Computed values

Formula & System & Method & Remark & Result \\
\hline
bare TiC(100) & reaction Ru(tmm)(CO)3 → C7H5O3Ru* + H* (by C-H scission; Ru(tmm)(CO)3 = tricarbonyl(trimethylenemethane)ruthenium), 1.21 nm² cell & rev-vdW-DF2//r²SCAN+rVV10 & r2SCAN+rVV10 missed its lab check on barriers; a lower, reacted state exists & ΔE‡ (from the adsorbed state) 1.58 eV \\
clean tungsten (110) surface & tris(tert-butoxy)(hydroxy)silane adsorbed on a full inhibitor layer of (dimethylamino)trimethylsilane (bound by SiMe3(NMe2) → SiC5H14N* + ½ H2; 2.0 per nm²), slab cell with a surface area of 1.48 nm² & r²SCAN+rVV10 & not checked against measurements & molecular E_ads, negative for exothermic adsorption -0.85 eV \\